DFT results

hexagonal molybdenum phosphide (MoP) [P6̄m2, hexagonal], W diffusion by exchange with a vacancy, on Mo's site, paired with a vacancy of Mo by RPBE on r²SCAN geometries (remark: not checked against measurements; a structure wasn't relaxed in its final electronic state; activation energies built on it missed their lab check) → Em in the (001) plane 4.21 eV, upper bound on the migration barrier for three-dimensional diffusion 5.30 eV, highest saddle-point energy for solute jumps, relative to the most stable solute–vacancy pair 4.21 eV